First-principles data

Q: What does v2-sregTM give for CeRh2Si2 [No. 139]?
A: The density of states within about 0.4 eV of the Fermi level is 1.042 states/eV per atom, the spin polarisation near the Fermi level is 40.72 % and the largest spin moment on one atom is 0.598 μB.
When it is measured, the ordered moment is 1.5 μB (for Ce, elastic neutron scattering).

Task: estimate the DFT-PBEsol result for a neutral Si-on-Al antisite in NaAlSi [P4/nmm] (24-atom cell, from the pure elements).
Answer: defect formation energy 0.5 eV

Q: What does DFT-r2SCAN give for Ta2Nb2As3P5 [P1]?
A: The energy of formation is -0.7 eV per atom.

Q: What does SevenNet-l3i5 (machine-learned potential) give for Cd2Sn4Se5S [No. 65] (remark: doubtful: it includes the strain energy of another functional's geometry)?
A: The energy of mixing from CdSn2S3 and CdSn2Se3 in the I4/mmm structure is 1.291 meV/atom.

Task: estimate the DFT-PBEsol result for neutral antisite Nb on the Fe sublattice in strontium iron niobate [No. 14] (pure-element reservoirs, 40-atom supercell) (remark: not the ground state).
Answer: defect formation energy -4.7 eV

Q: What does DFT-HSE06 give for Sc6Sn2S [No. 164] (remark: doubtful: it includes the strain energy of another functional's geometry)?
A: The energy of formation is -0.8 eV per atom.

Q: What does DFT-PBEsol give for Sc5Ru4Au(110) [No. 123] (4.5 Å thick) (remark: doubtful)?
A: The density of states within about 0.2 eV of the Fermi level is 0.695 states/eV per atom.

Q: What does HISS give for substitutional F on the N site (site 3 of 3) in Ti5NbC3N3 [No. 156] (1 out of 12)?
A: The density of states within about 0.4 eV of the Fermi level is 0.251 states/eV per atom.